First-principles data

Calculations on the transition state of the gas-phase ligand exchange Rh(CH2CHCH2)3 + GeH4 → RhH(CH2CHCH2)2 + GeH3CH2CHCH2 (singlet path) with ωB97X-D3(BJ) yield a Ge-C distance (forming bond) of 2.17 Å and a Ge-C Mayer bond order (forming bond) of 0.68. Calculations on the gas-phase formation of GeCl2(CH3)2 and Al(CH3)2Cl from GeCl3CH3 and Al(CH3)3 via ligand exchange with ωB97X-D3(BJ) yield a Ge-C distance (new bond in the first product) of 1.93 Å, a Ge-C Mayer bond order (new bond in the first product) of 1.08, a Hirshfeld charge on the Ge in the first product of 0.43 e, a Al-Cl distance (new bond in the second product) of 2.11 Å, a Al-Cl Mayer bond order (new bond in the second product) of 1.14 and a Hirshfeld charge on the Al in the second product of 0.58 e. Calculations on the transition state of the gas-phase ligand exchange Ru(CH3)Cp(CO)2 + GeH4 → RuHCp(CO)2 + GeH3CH3 (step 1 of the 2-step singlet mechanism) with ωB97X-D3(BJ) yield a Ge-C distance (bond that the reaction forms) of 2.80 Å and a Ge-C Mayer bond order (bond that the reaction forms) of 0.15.